Calculated properties

With PET-OMat-S (machine-learned potential), we obtain for Ge2Sn (#164) (-0.5% equibiaxial strain in (0001)) a strain energy Es of 0.493 meV atom⁻¹ and an average in-plane normal stress (+ tensile, − compressive) of -0.565 GPa.
With r2SCAN meta-GGA, we obtain for Sr3Ag2Mg2P4 (P-3m1) (+1% biaxial strain in the (10-10) plane) a strain energy Es of 1.742 meV atom⁻¹ and an average in-plane normal stress (+ tensile, − compressive) of 1.176 GPa.